Simulation summary

At the rSCAN level, Be3N2 (P63/mmc) (-1.5% biaxial strain in the (0001) plane) shows a directionally averaged hole effective mass (harmonic mean) of 0.792 m_0, a ΔE vs. the undeformed cell of 6.271 meV per atom and a mean in-plane stress (negative in compression) of -9.791 GPa.

At the TASK level, Na<sub>2</sub>CN<sub>2</sub> (C2/m) (+2% biaxial strain in the (001) plane) shows a directionally averaged hole effective mass (harmonic mean) of 2.720 m_0.